Simulation summary

Compound, Case, Functional, "r(Al-N), bond formed, in the product geometry [Å]", "r(Al-H), bond formed, in the product geometry [Å]"
H/InN(000-1), "reaction AlCH3(g) + H* → AlH(CH3)* (insertion in a surface bond) at a surface N atom, θ_H = 0.75 ML, cell area 1.30 nm²", r2SCAN+rVV10, 1.99, 1.62